HSE06 on r²SCAN+rVV10 geometries gives an (010)-oriented 180° domain boundary in polar orthorhombic Hf0.5Zr0.5O2, space group Pca2_1 (with the tetragonal pattern kept and the polar layers shifted by half a cell, cations ordered in planes that alternate along a) (remark: not checked against measurements) a DW energy of 301.6 mJ/m² and an E_m of the whole wall for one step, with O retained in its cation tetrahedron of 81.2 mJ/m².

LDA on r²SCAN+rVV10 geometries predicts that an (010)-oriented 180° domain boundary in polar orthorhombic Hf0.833Y0.083Nb0.083O2, space group Pca2_1 (tetragonal order parameter not reversed, polar layers in phase, one randomly generated arrangement with 216 sites) (remark: not checked against measurements; a lower form on the path isn't counted) has a DW energy of 398 mJ/m².